Calculated properties

| formula | space group | theory | E$_{f}$ [eV per atom] |
|---|---|---|---|
| LuInOS | Cmme | HSE | -1.86 |
| MgZnCdS$_{3}$ | P1 | MACE-MPA-0 (machine-learned potential) | -0.95 |